First-principles data

Formula	Space group	Method	Formation enthalpy [eV per atom]
Fe3Nb	Pm-3m, cubic	PBEsol	-0.03
In8P3Sb5	P3m1, trigonal	r2SCAN	-0.23